Calculated properties

PBEsol gives rock-salt TiC (Fm-3m) (+0.8% biaxial strain in the (110) plane) a min. optical phonon freq. at Γ (imag. as negative) of 519.2 cm⁻¹, a λ of 0.200 and an electron mean free path at 300 K of 21.21 nm.